Simulation summary

At the optB88-vdW//rev-vdW-DF2 level, the dissociation of Al(CH3CH(CH2)CH3)(Me-amd)* into Al(Me-amd)* and CH3CH(CH2)CH3* on Al/Co-terminated CoAl(110) (Me-amd: N,N'-dimethylacetamidinate) (remark: the same calculation in rev-vdW-DF2 missed its lab check) shows an activation barrier relative to the adsorbed reactant of 0.36 eV.
At the RPBE//rev-vdW-DF2 level, the reaction SiI* → I* + Si* on Ni/Si-terminated NiSi(010) (axes b < a < c) (remark: the saddle is mainly another motion than the bond's breaking) shows an activation barrier relative to the adsorbed reactant of 0.42 eV.
According to optB88-vdW//rev-vdW-DF2, the surface reaction cyclo[C(CH2)CCHCHCH](ads) → cyclo[C(CH)CCHCHCH](ads) + H(ads) on Pt(111) (remark: the same calculation in rev-vdW-DF2 missed its lab check) has an activation barrier relative to the adsorbed reactant of 0.98 eV.
At the RPBE//rev-vdW-DF2 level, CHCHCCO* → CHCHC* + CO* on Ru(10-15) shows an activation barrier relative to the adsorbed reactant of 0.42 eV.